First-principles data

| formula | symmetry | case | theory | remark | result |
|---|---|---|---|---|---|
| Ni2RhSc4 | R-3m | - | DFT (PBEsol) | - | electronic DOS in a window of about ±0.2 eV centered on the Fermi energy 0.609 states/eV per atom; GH 44.36 GPa; VRH Young's modulus 115.9 GPa; elastic stiffness coefficient c11 159.6 GPa; elastic stiffness coefficient c12 72.33 GPa; elastic stiffness coefficient c13 74.65 GPa |
| RhIr2 | - | (001) thin film, t ≈ 11 Å, outermost Rh atoms replaced with Au | HSEsol | - | electronic DOS in a window of about ±0.2 eV centered on the Fermi energy 0.883 states/eV per atom |
| Ir5Ta (010) surface | Cmmm | 11.6 Å thick | DFT (PBEsol) | - | electronic DOS in a window of about ±0.2 eV centered on the Fermi energy 0.905 states/eV per atom |
| Fe2Pd8Al | C2/m | (100) surface, 6.6 Å film | HSE06 hybrid DFT | - | electronic DOS in a window of about ±0.2 eV centered on the Fermi energy 0.383 states/eV per atom; spin polarization near EF -29.54 %; largest on-site spin moment 3.645 μ_B |
| Au3Pt (100) surface | I4/mmm | 10.3 Å thick | DFT-LDA | doubtful | electronic DOS in a window of about ±0.2 eV centered on the Fermi energy 0.334 states/eV per atom |
| CuZn3Ga | Cmcm | - | r2SCAN+rVV10 | - | electronic DOS in a window of about ±0.2 eV centered on the Fermi energy 0.188 states/eV per atom |
| Au3Cu | Pm-3m | (311) surface, 6.0 Å film | DFT (PBEsol) | doubtful | electronic DOS in a window of about ±0.2 eV centered on the Fermi energy 0.365 states/eV per atom |
| Cu3SrSi2 (10-10) surface | P63/mmc | 7.0 Å thick | HSE06 hybrid DFT | - | electronic DOS in a window of about ±0.2 eV centered on the Fermi energy 0.332 states/eV per atom |